optPBE-vdW gives I1 La2 O4 Yb1 in P4/mmm, No. 123 a ΔE_f of -3.06 eV atom⁻¹.